Calculated properties

The (111) surface of germanium (Ge) (9.9 Å film, hydrogen-capped) was studied in PET-OMat-S (machine-learned potential), where its excess energy per unit surface area vs. the bulk and free H2 molecules equals 0.217 J m⁻².

Within r²SCAN+D3(BJ), the (110) surface of zinc-blende silicon carbide (7.7 Å film, hydrogen-capped) (remark: doubtful: it includes the strain energy of another functional's geometry) is found to have an excess energy per unit surface area vs. the bulk and free H2 molecules of 0.135 J m⁻².